Computed values

crystal & symmetry & case & functional & remark & surface energy per unit area [J m⁻²] & lab value \\
\hline
Co & Fm-3m & (110) surface, 11.0 Å film & DFT-LDA & doubtful: it includes the strain energy of another functional's geometry & 3.14 & Co (Fm-3m): mean surface energy = 1.95 J/m² (solid at melting point) \\
CaAs2 & Pnma & (001) surface, 15.5 Å film & r²SCAN+D3(BJ)+SOC & doubtful: it includes the strain energy of another functional's geometry & 0.93 & - \\
GaO & No. 71 & (0 1 0) surface, 7.9 Å film & HSE & - & 0.49 & - \\
Zr2Ta2Rh & I4/mmm & (110) surface, 9.4 Å film & r²SCAN & - & 2.06 & - \\
CuMg$_2$Ca$_2$ & No. 166 & (11$\bar{2}$0) surface, 5.2 Å film & GGA-PBEsol & - & 0.65 & - \\
WVTaSi$_6$ & No. 42 & (0 1 0) surface, 15.8 Å film & SCAN+rVV10 & doubtful: it includes the strain energy of another functional's geometry & 2.46 & - \\
Ti$_3$Sc & No. 63 & (0 0 1) surface, 9.3 Å film & GGA-PBEsol & - & 1.78 & - \\
Ag$_3$Y$_2$Ba & No. 123 & (1 1 0) surface, 10.5 Å film & HSE & doubtful: it includes the strain energy of another functional's geometry & 0.75 & - \\
SrVCoP2 & I-4m2 & (100) surface, 5.7 Å film & MACE-MPA-0 (machine-learned potential) & - & 1.47 & - \\
AlNiRuMg & No. 216 & (1 1 0) surface, 8.4 Å film & HSE12 & doubtful: it includes the strain energy of another functional's geometry & 2.05 & - \\
CaCu3 & R-3m & (11-20) surface, 6.2 Å film & GGA-PBEsol & - & 1.21 & - \\
Y6C2NTe3 & C2/m & (010) surface, 5.6 Å film & GGA-PBEsol & - & 1.42 & - \\
YScPd2Ga2 & P-3m1 & (11-20) surface, 6.6 Å film & GGA-PBEsol & - & 1.68 & - \\
ordered Mg$_{0.5}$Hg$_{0.5}$Te & No. 31 & (1 0 0) surface, 11.5 Å film & WC & doubtful: it includes the strain energy of another functional's geometry & 0.33 & - \\
IrV$_{11}$ & No. 71 & (0 0 1) surface, 12.5 Å film & OFR2 & doubtful: it includes the strain energy of another functional's geometry & 2.91 & - \\
Al$_2$Pt$_2$LaMg & No. 164 & (10$\bar{1}$0) surface, 11.4 Å film & GGA-PBEsol & - & 1.70 & - \\
Zn$_2$MgP$_2$ & No. 164 & (11$\bar{2}$0) surface, 3.9 Å film & WC & doubtful: it includes the strain energy of another functional's geometry & 0.77 & - \\
Bi$_3$Pt$_2$Mg$_8$ & No. 65 & (1 1 0) surface, 15.3 Å film & GGA-PBEsol & - & 0.68 & - \\
Mo$_2$Y$_2$Ge$_2$C & No. 12 & (1 0 0) surface, 13.7 Å film & r²SCAN & - & 2.36 & - \\
Ga$_2$Ag$_5$Ba & No. 71 & (0 1 0) surface, 11.3 Å film & r²SCAN & - & 0.80 & - \\
CrW$_4$V$_5$ & No. 123 & (1 1 0) surface, 8.5 Å film & r²SCAN+rVV10 & - & 3.39 & - \\
Ti2CAs & R-3m & (11-20) surface, 7.9 Å film & BEEF-vdW & doubtful: it includes the strain energy of another functional's geometry & 1.80 & - \\
FeB & No. 63 & (1 0 0) surface, 8.5 Å film & HSE & doubtful: it includes the strain energy of another functional's geometry & 2.78 & - \\
MoTa$_3$ & No. 225 & (1 1 0) surface, 4.6 Å film & vdW-DF3-opt2 & doubtful: it includes the strain energy of another functional's geometry & 2.77 & - \\
Al$_2$NiPt & No. 225 & (1 1 0) surface, 10.5 Å film & DFT-LDA & doubtful: it includes the strain energy of another functional's geometry & 1.59 & - \\
ZnCuMg$_4$ & No. 97 & (1 0 0) surface, 13.1 Å film & PET-MAD-S 1.6 (machine-learned potential) & - & 1.09 & - \\
HgCaSrAs$_2$ & No. 36 & (1 0 0) surface, 8.7 Å film & r²SCAN+SOC & doubtful: it includes the strain energy of another functional's geometry & 0.90 & - \\
TlGeSbBr$_6$ & No. 149 & (11$\bar{2}$0) surface, 3.6 Å film & HSE & - & 0.09 & - \\
LuFrS$_2$ & No. 166 & (11$\bar{2}$0) surface, 9.9 Å film & GGA-PBEsol & - & 0.56 & - \\
CdSr$_2$Sb$_2$ & No. 36 & (0 1 0) surface, 8.8 Å film & HSE & - & 0.56 & - \\
InAlAsSb & Pmn21 & (100) surface, 10.8 Å film & PET-MAD-S 1.6 (machine-learned potential) & - & 0.54 & - \\
Ga$_2$Ni$_3$Ba & No. 2 & (0 0 1) surface, 13.9 Å film & r²SCAN & - & 0.81 & - \\